Compound	Symmetry	Functional	States at the Fermi level [per eV per atom]
Ac2Pt3GaSi4	P-4m2, No. 115	DFT (r2SCAN)	0.32
V4Rh5Cu	P4/mmm, No. 123	DFT (r2SCAN)	0.84
Mg6Ir3Zn	C2/m	DFT (r2SCAN)	0.43
TiNbSe4	P2/m, No. 10	r²SCAN+rVV10	0.42
AgCu2MnS4	I-42m, No. 121	DFT (r2SCAN)	0.47
Ti4W2C3S3	C2/c, No. 15	DFT (r2SCAN)	0.34
SrPtAuSb2	P21/m, No. 11	DFT (r2SCAN)	0.27
Ta3Ir5	Cmmm, No. 65	DFT (r2SCAN)	0.56
W13Mn3	Amm2, No. 38	DFT (r2SCAN)	0.47
La8Ag2Al	C2/m, No. 12	DFT (r2SCAN)	0.82
Ca2MgIr3Ge4	P-4m2	DFT (r2SCAN)	0.53
CaPtCuGe2	I-4m2, No. 119	DFT (r2SCAN)	0.42
AgTi2Se4	P2/m, No. 10	DFT (r2SCAN)	0.49
Au8Al2Ge	C2/m, No. 12	DFT (r2SCAN)	0.25
Ta2Rh3Pt3	Pmmm, No. 47	DFT (r2SCAN)	0.48
Y6SnAs2Se3	C2/m, No. 12	r²SCAN+rVV10	0.29
Pt7Ag5	Pmm2	DFT (r2SCAN)	0.71
Pt5InBi	P4/mmm, No. 123	DFT (r2SCAN)	0.32
La2MgCu4Zn3	P-4m2, No. 115	DFT (r2SCAN)	0.71
Ti2V2In	I4/mmm, No. 139	DFT (r2SCAN)	0.87
Y3Ru4Ge13	Pm-3n	DFT (r2SCAN)	0.31
HfZr3N2	P-3m1	DFT (r2SCAN)	0.68
Ag2CuGaF6	P21/c, No. 14	DFT (r2SCAN)	0.24
SrCaBi2	P4/mmm, No. 123	r²SCAN+rVV10	0.34
Ba5PdN	C2/c, No. 15	DFT (r2SCAN)	0.58
Ni3Ir2B2	C2/m, No. 12	DFT (r2SCAN)	0.78
Hf4InGeC2	P-6m2, No. 187	DFT (r2SCAN)	0.34
Y12Fe6Al	Im-3, No. 204	DFT (r2SCAN)	0.84
TmNi2P2	I4/mmm	DFT (r2SCAN)	0.28
V5Sn	Cmmm, No. 65	DFT (r2SCAN)	0.92
Y3Zn2Ga7	Cmmm, No. 65	DFT (r2SCAN)	0.37
Zr8Co3Au	C222, No. 21	DFT (r2SCAN)	1.13